tetragonal lead chlorofluoride (001) covered by tetragonal MnGa(001); r2SCAN+rVV10; shortest film–substrate distance: 2.60 Å